| Crystal | Space group | Case | Functional | Remark | Substitution energy [eV] |
|---|---|---|---|---|---|
| Cr$_2$Rh | Fd$\bar{3}$m | Ni incorporated on the Cr sublattice ($\mathrm{Ni_{Cr}}$), 1 in 16 | BLYP | doubtful: it includes the strain energy of another functional's geometry | 0.37 |
| Sr2Pt4CuAl3 | P-4m2 | Ga substituting for Al (4-fold site), 1 in 12 | PET-OMAD-S (machine-learned potential) | - | 0.20 |
| Pd5SnP | P4/mmm | Sb substituting for Sn, 1 in 4 | DFT-LDA | doubtful: it includes the strain energy of another functional's geometry | 0.71 |
| VNbCSn | P$\bar{3}$m1 | Zr incorporated on the vanadium sublattice ($\mathrm{Zr_{V}}$), 1 in 8 | hybrid DFT (HSE06) | - | -0.58 |
| MgCd$_5$Se$_4$Te$_2$ | P3m1 | Cl incorporated on the Se sublattice ($\mathrm{Cl_{Se}}$) (site 3 of 4), 1 in 12 | OFR2 | doubtful: it includes the strain energy of another functional's geometry | 0.62 |
| D022 niobium trialuminide | I4/mmm | Cu incorporated on the Al sublattice ($\mathrm{Cu_{Al}}$) (site 2 of 2), 1 in 27 | SCAN+rVV10 | doubtful: it includes the strain energy of another functional's geometry | 0.62 |
| Sc$_4$C$_2$SSe | P$\bar{6}$m2 | Si incorporated on the C sublattice ($\mathrm{Si_{C}}$), 1 in 8 | r2SCAN+SOC | doubtful: it includes the strain energy of another functional's geometry | 1.85 |
| Au$_4$Cu$_3$Zn | C2/m | Pd incorporated on the Cu sublattice ($\mathrm{Pd_{Cu}}$) (next to 8 Au and 4 Zn), 1 in 12 | DFT (PBEsol) | - | -0.37 |
| BiSe$_2$ (bismuth diselenide) | P$\bar{1}$ | Si incorporated on the Bi sublattice ($\mathrm{Si_{Bi}}$), 1 in 12 | rVV10 | - | 1.15 |
| InGaPSb | P3m1 | Sn incorporated on the P sublattice ($\mathrm{Sn_{P}}$), 1 in 9 | r2SCAN+rVV10 | - | 1.48 |
| Sr$_3$CaAl$_8$ | Cm | Eu incorporated on the Sr sublattice ($\mathrm{Eu_{Sr}}$) (next to 12 Al, 1 Ca and 3 Sr), 1 in 9 | DFT (PBEsol) | - | -0.47 |
| MgZr$_2$In | P4/mmm | Pb incorporated on the Mg sublattice ($\mathrm{Pb_{Mg}}$), 1 in 8 | DFT (r2SCAN) | - | -0.42 |